Simulation summary

A (100) slab of Nb$_2$Ni [I4/mcm, #140] (9.2 Å thin film) was studied in DFT (PBEsol), where its workfunction equals 3.77 eV.

The (11-20) surface of NiSnSb2 [P3m1] (4.1 Å film) was studied in BLYP, where its workfunction equals 4.03 eV.